Computed values

Crystal, Symmetry, System, Functional, Remark, Result
[Hf(O2)(OH)4(H2O)]2- + H2O2 = [Hf(HO2)(O2)(OH)3(H2O)]2- + H2O (aqueous), -, "ligand, in any protonation state: peroxide", ωB97M-V/SMD//B3LYP-D4 with 12 explicit outer waters, "not checked against measurements, and ωB97M-V/SMD's mean absolute error on binding constants is 1.8 log units", decimal logarithm of the equilibrium constant K at 25 °C 2.3; standard molar Gibbs energy of reaction at 25 °C -13.2 kJ/mol
glassy Ga2O3, -, "Ga atom (bonded to 5 O; to 4 O without the defect; 3.97 Å from the defect) at an O vacancy holding one H (charge -1; as H on metal; the missing O was bonded to 3 Ga; nearest metals Ga at 1.1 Å, Ga at 1.6 Å, Ga at 2.5 Å, Ga at 3.1 Å and Ga at 3.4 Å)", DFT-r2SCAN, "such values missed their lab check; a learned potential made the glass; metals trap two of the electrons, and in HSE06 such forms are almost never as stable as charge +1", ⁷¹Ga quadrupolar coupling constant C_Q 17.6 MHz; EFG asymmetry parameter η 0.70
"H-transfer step from adsorbed CH3C(O)CHCCHCH to the Ir(111) surface, CH3C(O)CHCCHCH* → CH3C(O)CHCCHC* + H*", -, -, RPBE//rev-vdW-DF2, -, activation energy (E_a) relative to the adsorbed reactant state 0.56 eV
alpha-Si3N4, -, "Cr_{Si} defect, on the 6c site with 4 N neighbours at a mean 1.74 Å", r2SCAN with HSE06 band edges, a lower state may be missing; less sure for a partly filled d or f shell; the host's gap may be too narrow; this method missed its lab check, (-1/-2) double acceptor level above the valence band 4.88 eV; (-1/-2) double acceptor level below the conduction band 1.26 eV
CF2 on Co(0001), -, -, rev-vdW-DF2, this method missed its lab check, "E_form (ref. HF(g), CH4(g), H2(g)) 2.28 eV"
gas-phase ion-pair formation e⁻ + InMeCl → InMe⁺ + Cl⁻ + e⁻, -, -, B2GP-PLYP-D3(BJ)//ωB97X-D3(BJ), not checked against measurements, 0 K thermochemical threshold energy 6.52 eV
a free-standing (0001) film of 6 cation layers cut from wurtzite (P63mc) GaN, -, bare, LDA on r2SCAN+rVV10 geometries, "not checked against measurements; unsure, as the film's gap is nearly or fully closed in r2SCAN+rVV10; includes the effect of the field from its faces' net charge", "surface excess energy per unit area relative to the parent crystal, averaged over both sides 3.223 J/m^2; excess energy over wurtzite bulk (P63mc) 588.9 meV per cation"
CHCHCO adsorbed on Rh(111), -, -, optB88-vdW//rev-vdW-DF2, the same calculation in rev-vdW-DF2 missed its lab check, "E_form (ref. CH4(g), H2O(g), H2(g)) 3.27 eV"
monoclinic HfO2, P21/c, "interstitial H, charge +1, C1 symmetry, local vibrational mode: the 2nd highest of 2, a bend or wag of H across its bond to O", RPBE at r2SCAN's lattice, -, harmonic vibrational wavenumber 919 1/cm
anatase TiO2, -, "(101) film at +0.5% biaxial strain, space group C2/m, the ideal anatase cell's axes, single domain at 0 K and fixed strain", DFT-PBEsol, the same calculation in r2SCAN+rVV10 missed its lab check, avg. static dielectric constant κ 53.7; static relative permittivity along the film normal 55.9; a-axis static dielectric constant 60.9; zero-frequency dielectric constant for E ∥ b 70.4; c-axis static κ 30.0
zinc-blende GaAs, F-43m, "O_{As} defect, charge 0, spin 1/2, about C3v symmetry, nucleus: As with 4 Ga at 2.45 to 2.46 Å, 10.08 Å from the atom with the most spin, mean of 3 alike", DFT-HSE06, "this charge is never the stable one; the sign means little, as η is near 1", C_Q(⁷⁵As) -2.12 MHz; EFG asymmetry parameter η 0.93
the reaction CH3NCH2* + O* → CH3NCH* + OH* on Mo(111), -, -, rev-vdW-DF2, not checked against measurements, ΔE_r (each adsorbed species calculated separately) 0.50 eV
gaseous MnCp2, -, -, PBE0-D3(BJ), a ground state's spin is unsure, "shortest Mn-C distance, centre to ligand 2.363 Å; longest Mn–C distance from central atom to ligand 2.416 Å; intrinsic atomic orbital charge on the central Mn 1.45 e; Bader charge of the central Mn atom 1.27 e"
amorphous In-Ga-Zn oxide (In:Ga:Zn = 1:1:4), -, "In atom (with a share of the trapped electrons; neighbours O at 2.12, 2.16, 2.29 and 2.36 Å; nearest metal Zn at 2.80 Å; 4.91 Å from the defect) at an O vacancy holding one H (charge -1; as H on metal; the missing O was bonded to 4 Zn; nearest metals Zn at 1.9 Å, Zn at 2.1 Å, Zn at 2.1 Å, Zn at 2.8 Å and Zn at 3.0 Å)", LAK on r2SCAN geometries, "such values missed their lab check, which had only other elements; a learned potential made the glass; it may ionize in a larger cell; metals trap two of the electrons, and in HSE06 such forms are almost never as stable as charge +1", quadrupole coupling constant C_Q of ¹¹⁵In -270 MHz; EFG asymmetry parameter η 0.16
Mn + Tl system (two neutral atoms in free space), -, "lowest electronic state found, the interaction energy over the bare nuclei's repulsion", scalar-relativistic r2SCAN, "not checked against measurements; lacks spin-orbit coupling, which matters here", screening function χ at an internuclear separation of 1.6 Å 0.000855; screening function χ at an internuclear separation of 1.8 Å 0.000384; screening function χ at an internuclear separation of 2 Å 0.000149; screening function χ at an internuclear separation of 2.2 Å 3.57e-05; screening function χ at an internuclear separation of 2.4 Å -3.98e-05; screening function χ at an internuclear separation of 2.6 Å -7.74e-05
quartz (SiO2), P3221, "Mg_{Si}–H_{i}, charge 0, spin 1/2, about C1 symmetry, nucleus: Si with 4 O at 1.61 to 1.62 Å, 3.81 Å from the atom with the most spin", DD-PBE0 on HSE06 geometries, the isotropic part lacks core polarization, ²⁹Si Fermi contact term 20.5 MHz; ²⁹Si dipolar hyperfine coupling T (A∥ = a_iso + 2T) -1.11 MHz
InGaZnO4, P2/m, "Os on Ga's site, Ga and Zn ordered in rows, charge +2, spin 1/2, about Cs symmetry, nucleus: In with 6 O at 2.15 to 2.28 Å, 3.72 Å from the atom with the most spin", DFT-HSE06, the isotropic part lacks core polarization, ¹¹⁵In hyperfine A-tensor eigenvalue with the smallest absolute value -5.58 MHz; indium-115 hyperfine tensor eigenvalue with the second-largest absolute value -5.80 MHz; A(¹¹⁵In) principal value (largest in magnitude) -6.02 MHz
nitrogen-on-oxygen substitutional defect in amorphous indium-gallium-zinc oxide (In:Ga:Zn molar ratio of 4:2:3), -, "at an O site originally bonded to Zn at 1.90 Å, In at 2.05 Å, In at 2.19 Å", HSE06 (relaxed in HSE06), "a learned potential made the glass; not checked against measurements, and a related check on crystals missed; one site in one model; may include the glass's own relaxation", effective correlation energy U -0.23 eV
amorphous In-Ga-O with In:Ga = 2:1, -, "O atom (bonded to 1 In and 2 Ga; to 2 In and 1 Ga without the defect; 2.04 Å from the defect) at an O vacancy (charge +2; the missing O was bonded to 1 In and 2 Ga; nearest metals Ga at 2.3 Å, Ga at 2.4 Å, In at 2.4 Å, Ga at 3.1 Å and Ga at 3.1 Å)", HSE06 on r2SCAN geometries, such values missed their lab check; a learned potential made the glass; the structure isn't a minimum in HSE06; includes a lasting rearrangement of the glass, ¹⁷O quadrupolar coupling constant C_Q 5.30 MHz
CH3NC* → CH2NC* + H* on Al/Rh-terminated RhAl(110), -, -, r2SCAN+rVV10//rev-vdW-DF2, "the same calculation in rev-vdW-DF2 missed its lab check; the barrier may be too low, as DFT didn't follow the whole path", activation energy (E_a) relative to the adsorbed reactant state 1.50 eV
"freestanding (11-20)-oriented α-Al2O3 (corundum structure, R-3c) film 6 cation layers thick", -, "indexed on a 4.8 × 4.8 × 13.0 Å cell, in-plane lattice relaxed, with areas as cut, bare", one-shot HSE06 on r2SCAN+rVV10 orbitals and geometries, this method missed its lab check; the k-mesh can miss a band edge, IE from the bulk valence band edge (two-face mean) 9.66 eV
Sr-doped polar orthorhombic ZrO2 (Pca2₁) with Sr on 3.12% of cation sites and charge-compensating vacancies on 1.56% of O sites, -, "stress-free, one quasi-random Zr31SrO63 cell, single domain, axis 1 the long one and 3 along the polarization as counted from fluorite", DFT-HSE06, not checked against measurements, piezoelectric tensor component e33 -1.31 C/m2; piezoelectric tensor component e31 -1.83 C/m2; piezoelectric tensor component e32 -1.84 C/m2; piezoelectric tensor component e15 -0.33 C/m2; piezoelectric tensor component e24 0.56 C/m2
surface reaction Al(CH3)ClF* → Al(CH3)F* + Cl* on the Al-terminated γ-TiAl(110) surface, -, -, RPBE//rev-vdW-DF2, this method puts whole depositions too far uphill, ΔE_r (each adsorbed species calculated separately) 0.20 eV
Hf2Pt3, I4/mmm, r2SCAN structure, r2SCAN + spin-orbit coupling + Boltzmann transport with a constant mean free path, the same calculation in r2SCAN missed its lab check; the lattice has imaginary phonons at 295 K in one or more functionals, 1/(e·abs(mean R_H)) at 295 K 12.2 ×10²² cm⁻³; Hall-effect mobility at 295 K per nm of carrier mean free path 0.374 cm²/Vs
gaseous Pd(hfac)2, -, name: bis(hexafluoroacetylacetonato)palladium, binary-encounter-Bethe (BEB) theory on Hartree-Fock orbitals with an ωB97M-V threshold, not checked against measurements; Hartree-Fock's electronic state may differ from DFT's, σ_max (total electron-impact ionization) 33.0 Å²; peak position of the electron-impact ionization cross section 114 eV
Zn in place of one Ti atom 4.7 Å below the Si-terminated C54-TiSi2(111) surface, -, axes a < b < c, rev-vdW-DF2, this method missed its lab check on pure metals; the clean surface is partly reconstructed, Zn_Ti defect formation energy with chemical potentials from solid Zn and solid Ti 3.42 eV
otherwise clean Si(001)-(2×1) surface, -, "reaction SiCl2* → SiCl* + Cl* (decomposition of an adsorbed fragment; the group's Cl moves to a surface Si atom that is bonded to its site) bridging neighbouring atoms of two dimers in one row (Si and Si), 2.36 nm² cell", RPBE//r2SCAN+rVV10, "r2SCAN+rVV10 missed its lab check on barriers; a state with two lone dangling bonds may have a lower, spin-polarized form; the saddle covers only part of the step", barrier height 0.29 eV; activation energy of the reverse reaction 0.61 eV
"InMe3 adsorbed on fluorinated monoclinic ZrO2(-111), with 18.0 F per nm²", -, "coverage 0.75 per nm², intact", rev-vdW-DF2//r2SCAN+rVV10, "not checked against measurements; partly dissociated, with a bond stretched by over 18%; the surface is metastable, as it has a lower form; at best metastable, as a reacted form is lower in r2SCAN+rVV10; a bond of the surface opens", E_ads (negative for stable adsorption) -0.60 eV
gaseous AlH(vinyl), -, name: hydrido(vinyl)aluminium, binary-encounter-Bethe (BEB) theory on Hartree-Fock orbitals with an ωB97M-V threshold, not checked against measurements, total cross section for ionization by electron impact at 50 eV 8.90 Å²; total cross section for ionization by electron impact at 70 eV 8.93 Å²; total cross section for ionization by electron impact at 100 eV 8.32 Å²; total cross section for ionization by electron impact at 200 eV 6.22 Å²; total cross section for ionization by electron impact at 500 eV 3.49 Å²; total cross section for ionization by electron impact at 1000 eV 2.08 Å²
bare TiN(100), -, "reaction RuO4 → RuO2* + O* + O* (in which further bonds part too), 1.16 nm² cell", r2SCAN+rVV10, not checked against measurements; a structure isn't fully relaxed; other bonds change too, reaction energy from the separated reactants to the adsorbed products -7.85 eV
perovskite SrTiO3 with 1 Mg for Ti and 2 La for Sr in 4 formula units, -, "lowest arrangement found, stress-free, space group P1, pseudocubic axes a ≤ b ≤ c, single domain at 0 K and fixed strain", r2SCAN+rVV10 with PBEsol's Born charges and ε∞, "this method missed its lab check; the cell is polar, so this may be a frozen ferroelectric's response; omits the quantum motion that keeps real SrTiO3 non-polar", smallest eigenvalue of the static dielectric tensor 56.5; median eigenvalue of the static permittivity tensor ε_s 72.9; largest principal static dielectric constant 143
"hydroxylated MgO(111), with 13.1 bridging OH per nm²", -, "band of the rock of CH3 bonded to Si (the highest in wavenumber of 3 such; 3 modes per cell) at the reacting site after the step O-H* + SiMe3(NMe2) → O-SiMe3* + HNMe2, 0.9 nm² cell", rev-vdW-DF2, not checked against measurements; the product may have lower forms, absolute IR intensity A per cell (E-field perpendicular to the surface) 2.3 km/mol